First-principles data

We ran GGA-PBEsol on Si2P2O (space group Cmc21) and found that its CBM effective mass is 0.46 mₑ.

When NaLiLa2Ti4O12 (space group I4/mmm) is calculated with vdW-DF2 (remark: doubtful), the CBM effective mass is 0.65 mₑ.

When ScSnSbTe$_4$ (space group R3m) is calculated with rev-vdW-DF2 (remark: doubtful), the CBM effective mass is 0.25 mₑ.

We ran LDA on YTaBr$_7$Cl (space group P1) and found that its CBM effective mass is 1.43 mₑ.